Simulation summary

formula  symmetry  case  theory  result
Au2Se3O10  No. 36  Ru_{Se}  r²SCAN+rVV10, against HSE06's band edges  EC − ED 0.89 eV; deepest defect energy level (above the VBM or below the CBM, whichever is closer) 0.89 eV; photon energy ħω_max at the maximum of the defect emission band 1.43 eV; classical carrier capture barrier ΔEb 1.51 eV
hafnium zirconium oxide HfZr3O8  No. 121  Ga_{i}  r²SCAN, against HSE06's band edges  EC − ED 1.14 eV; energy of the defect's acceptor level (E_VBM = 0) 4.69 eV; deepest defect energy level (above the VBM or below the CBM, whichever is closer) 1.16 eV